First-principles data

a learned potential, which relaxed it where DFT didn't run on KFeGe2O6 (Cm) finished: MLIP-relaxed volume = 12.76 Å³/atom, formation energy E_f from a purely MLIP-based relaxation = -1.913 eV atom⁻¹, energy above hull after MLIP-only relaxation = 84 meV per atom
r²SCAN+U run on Co8O2(AsO6)(AsO4)2 (P-1) finished: magnetic moment = 0.00 μB/atom
r²SCAN+rVV10 run on RbScInSe3 (C2/m) finished: density ρ = 3.96 g/cc, cohesive energy E_c = 4.06 eV atom⁻¹
DFT (r2SCAN) run on FeNi2Si2 (P-3m1) finished: formation energy = -0.27 eV atom⁻¹
hybrid DFT (HSE06) run on erbium trichloride (Cmcm) (remark: 4f levels left out) finished: calculated electronic band gap = 4.78 eV
DFT (r2SCAN) run on CuRuO2 (R-3m) finished: density ρ = 7.27 g/cc, energy above the convex hull of competing phases = 141 meV per atom, cohesive energy E_c = 4.72 eV atom⁻¹, density of states at the Fermi level = 0.32 per eV per atom
PET-MAD run on ThTi2Si2C (P4/mmm), temperature: 1600 finished: average linear CTE (300–1600 K, MD with a universal MLIP) = 10.3 ppm/°C, thermal expansion anisotropy (max − min over the cell axes) from 300 K to 1600 K in MD with a universal interatomic potential = 4.6 ppm/°C
DFT (PBE) run on Cs2PbS2 (Ibam), no spin finished: formation energy = -0.87 eV atom⁻¹
DFT (r2SCAN) run on BeInAlS4 (Pnma) finished: calculated smallest direct band-gap energy E_g,dir = 2.25 eV
vdW-DF3-opt2 run on indium oxide chloride (Pmmn) finished: calculated minimum vertical gap of the isolated monolayer minus its band gap = 0.22 eV, depth of the highest occupied state below the vacuum level in an isolated layer = 7.89 eV, ΔE_vac across an isolated layer = 0.00 eV, calculated ΔE_g (free-standing 1L − bulk) = 0.33 eV, net magnetic moment per unit area of a freestanding monolayer = 0 μB per nm²
DFT (r2SCAN) run on YCo2In (Pmma), non-spin-polarized finished: V/N = 17.4 Å³/atom
r²SCAN+U run on KFe2F6 (P4/mmm) finished: magnetic moment = 0.00 μB/atom
DFT (PBEsol) run on dititanium trioxide (Immm) finished: magnetic moment = 0.00 μB/atom
PBE+U run on LiFe2OF5 (C2) finished: calculated electronic band gap = 2.62 eV
PBEsol, harmonic run on BaMg2As2 (I4/mmm), element: Ba finished: lowest Γ-point optical phonon frequency (PBEsol, negative if imaginary) = 56 cm-1, GGA-PBEsol frequency of the top Gamma-point phonon excluding the LO shift = 303 cm-1, lowest phonon frequency at cell-doubling q-points (PBEsol, negative if imaginary) = 36 cm-1, most negative phonon frequency (PBEsol, 0 if no imaginary modes) = 0 cm-1, maximum phonon frequency (PBEsol) = 352 cm-1, average phonon frequency (PBEsol) = 163 cm-1
DFT (r2SCAN) run on CsRbAl2F8 (P4/mmm) finished: V/N = 14.7 Å³/atom
PBEsol+DMFT at 600 K with a fixed double counting, paramagnetic run on HfTi4MnSb2 (I4/mcm), double counting: fixed, kelvin: 600 finished: energy gap from paramagnetic DMFT = 0.0 eV, ratio of the DMFT effective mass to the band mass = 1.4, electronic specific heat coefficient γ per formula unit from dynamical mean-field theory = 28.0 mJ/(mol K²), DMFT long-time local moment along one axis in the paramagnetic state, maximum over sites = 0.9 Bohr magnetons, maximum instantaneous local moment along a single axis (DMFT) = 2.30 Bohr magnetons
DFT (r2SCAN) run on Ru2CrSi (Fm-3m) finished: largest site-resolved magnetic moment = 2.24 Bohr magnetons, saturation magnetisation μ_0M_s = 0.00 T, E(lowest non-FM order) − E(FM) = -71 meV per magnetic atom
r²SCAN+rVV10 run on MgH2F4 (P21/c) finished: formation energy = -2.60 eV atom⁻¹
r²SCAN+rVV10 run on Cs2NaMn3P3 (P4/nmm) finished: magnetic moment = 0.00 μB/atom
hybrid DFT (HSE06) run on CrVF6 (R-3) finished: calculated smallest direct band-gap energy E_g,dir = 3.72 eV
r²SCAN+U run on Zn4Ni3O8 (I4/mmm) finished: density ρ = 6.31 g/cc, energy above the convex hull of competing phases = 61 meV per atom
DFT (r2SCAN) run on V2Al (Immm) finished: largest site-resolved magnetic moment = 1.93 Bohr magnetons, saturation magnetisation μ_0M_s = 0.00 T, magnitude of the spin polarization at the Fermi level = 0.0 %
DFT (r2SCAN) run on RbMnScF6 (Ima2) finished: density ρ = 3.09 g/cc, energy above the convex hull of competing phases = 31 meV per atom, cohesive energy E_c = 5.02 eV atom⁻¹
DFT (r2SCAN) run on La5Ge3P (P63/mcm) finished: V/N = 29.3 Å³/atom
hybrid DFT (HSE06) run on Ra2AuBi (Fm-3m) finished: calculated electronic band gap = 0.88 eV
r²SCAN+rVV10 run on Tl2HgSe4 (Cmc21) finished: magnetic moment = 0.00 μB/atom
DFT (PBE) run on YCoC2 (Amm2) finished: formation energy = -0.35 eV atom⁻¹
rev-vdW-DF2 run on AsClF4 (Pmmn) finished: density ρ = 2.71 g/cc, energy above the convex hull of competing phases = 31 meV per atom
r²SCAN+rVV10 run on CsNiI3 (P63/mmc) finished: frequency of the lowest Γ-point optical mode = 34 cm-1, ω_max(Γ) without LO-TO splitting = 171 cm-1
r²SCAN+rVV10 run on K2ZnNi3Se4 (C2) finished: formation energy = -0.69 eV atom⁻¹
r²SCAN+D4 run on (H3O)Cl5 (Pmn21) finished: formation energy = -0.56 eV atom⁻¹